F1 K1 (Fm-3m), face: (1 1 1), rich: K by r²SCAN => surface energy of the lowest termination of (111) at the K-rich limit 0.49 J/m², work function of the lowest termination of (111) at the K-rich limit 2.13 eV